DFT results

scalar-relativistic CCSD(T) gives an isolated pair of neutral I and Os atoms (lowest electronic state found, head-on collision, by centre-of-mass energy) (remark: not checked against measurements; lacks spin-orbit coupling, which matters here) a minimum internuclear distance at a collision energy of 1 eV of 2.010 Å, a minimum internuclear distance at a collision energy of 3 eV of 1.925 Å, a minimum internuclear distance at a collision energy of 10 eV of 1.761 Å, a minimum internuclear distance at a collision energy of 30 eV of 1.548 Å and a minimum internuclear distance at a collision energy of 100 eV of 1.276 Å.

scalar-relativistic PBE0 gives a single gas-phase pair of neutral Ne and Tl atoms (head-on approach along the lowest potential curve found, at the stated c.m. energy) (remark: not checked against measurements) a minimum internuclear distance at a collision energy of 300 eV of 0.764 Å, a minimum internuclear distance at a collision energy of 1000 eV of 0.537 Å and a minimum internuclear distance at a collision energy of 3000 eV of 0.3664 Å.

scalar-relativistic CCSD(T) gives an isolated pair of neutral Cu and I atoms (lowest electronic state found, head-on collision, by centre-of-mass energy) (remark: not checked against measurements) a minimum internuclear distance at a collision energy of 1000 eV of 0.636 Å.

scalar-relativistic PBE0 gives a single gas-phase pair of neutral Li and Rh atoms (head-on approach along the lowest potential curve found, at the stated c.m. energy) (remark: not checked against measurements) a minimum internuclear distance at a collision energy of 1000 eV of 0.3211 Å and a minimum internuclear distance at a collision energy of 3000 eV of 0.1881 Å.

scalar-relativistic r2SCAN predicts that a single gas-phase pair of neutral Ne and Hg atoms (head-on approach along the lowest potential curve found, at the stated c.m. energy) (remark: not checked against measurements) has a minimum internuclear distance at a collision energy of 1000 eV of 0.534 Å and a minimum internuclear distance at a collision energy of 3000 eV of 0.364 Å.

scalar-relativistic LDA gives a single gas-phase pair of neutral K and Rb atoms (head-on approach along the lowest potential curve found, at the stated c.m. energy) (remark: not checked against measurements) a minimum internuclear distance at a collision energy of 1000 eV of 0.544 Å and a minimum internuclear distance at a collision energy of 3000 eV of 0.3727 Å.

scalar-relativistic r2SCAN gives a single gas-phase pair of neutral Ne and Pd atoms (head-on approach along the lowest potential curve found, at the stated c.m. energy) (remark: not checked against measurements) a minimum internuclear distance at a collision energy of 1000 eV of 0.4846 Å and a minimum internuclear distance at a collision energy of 3000 eV of 0.3177 Å.

scalar-relativistic r2SCAN gives an isolated pair of neutral B and Sb atoms (lowest electronic state found, head-on collision, by centre-of-mass energy) (remark: not checked against measurements) a minimum internuclear distance at a collision energy of 1 eV of 1.580 Å, a minimum internuclear distance at a collision energy of 3 eV of 1.497 Å, a minimum internuclear distance at a collision energy of 10 eV of 1.330 Å, a minimum internuclear distance at a collision energy of 30 eV of 1.107 Å, a minimum internuclear distance at a collision energy of 100 eV of 0.834 Å and a minimum internuclear distance at a collision energy of 300 eV of 0.615 Å.

scalar-relativistic LDA gives a single gas-phase pair of neutral C and Cs atoms (head-on approach along the lowest potential curve found, at the stated c.m. energy) (remark: not checked against measurements) a minimum internuclear distance at a collision energy of 1 eV of 1.705 Å, a minimum internuclear distance at a collision energy of 3 eV of 1.588 Å, a minimum internuclear distance at a collision energy of 10 eV of 1.391 Å, a minimum internuclear distance at a collision energy of 30 eV of 1.172 Å, a minimum internuclear distance at a collision energy of 100 eV of 0.907 Å and a minimum internuclear distance at a collision energy of 300 eV of 0.658 Å.

scalar-relativistic ωB97M-V gives a single gas-phase pair of neutral Si and Rb atoms (head-on approach along the lowest potential curve found, at the stated c.m. energy) (remark: not checked against measurements) a minimum internuclear distance at a collision energy of 1 eV of 2.221 Å, a minimum internuclear distance at a collision energy of 3 eV of 1.973 Å, a minimum internuclear distance at a collision energy of 10 eV of 1.642 Å, a minimum internuclear distance at a collision energy of 30 eV of 1.347 Å, a minimum internuclear distance at a collision energy of 100 eV of 1.032 Å and a minimum internuclear distance at a collision energy of 300 eV of 0.744 Å.

scalar-relativistic MP2 predicts that a single gas-phase pair of neutral Cu and Rb atoms (head-on approach along the lowest potential curve found, at the stated c.m. energy) (remark: not checked against measurements) has a minimum internuclear distance at a collision energy of 1000 eV of 0.595 Å and a minimum internuclear distance at a collision energy of 3000 eV of 0.4132 Å.

scalar-relativistic PBE0 predicts that an isolated pair of neutral K and Zr atoms (lowest electronic state found, head-on collision, by centre-of-mass energy) (remark: not checked against measurements) has a minimum internuclear distance at a collision energy of 1 eV of 2.251 Å, a minimum internuclear distance at a collision energy of 3 eV of 1.985 Å, a minimum internuclear distance at a collision energy of 10 eV of 1.680 Å, a minimum internuclear distance at a collision energy of 30 eV of 1.391 Å, a minimum internuclear distance at a collision energy of 100 eV of 1.072 Å and a minimum internuclear distance at a collision energy of 300 eV of 0.813 Å.